DFT results

compound; space group; functional; formation energy [eV per atom]
Ag₂TlSe₂; I4/mmm; DFT-PBEsol; -0.11